Calculated properties

| compound | case | functional | remark | core-level Zn 2p3/2 binding energy (from the vacuum level of the adsorbate-free surface, calibrated to one measured line) [eV] |
|---|---|---|---|---|
| hydroxylated wurtzite ZnO(0001), with 5.6 bridging OH per nm² | surface Zn atom (bonded to 5 O; 1.2 Å below the adsorbate-free surface's top heavy atom; one of 2 alike) beside the adsorbed product of the step O-H* + O-InMe2* → (O)2InMe* + CH4 (earlier: InMe3 binds at O-H and loses Me as CH4), coverage 0.92 per nm² | r2SCAN ΔSCF on r2SCAN+rVV10 geometries | its lab check passed, but had no case like this; the slab has an unscreened polarization field; the slab's own field lowers the top's lines by roughly 0.2 eV against the substrate's; its calibration, in a metal, may not carry over; the product may have lower forms | 1023.94 |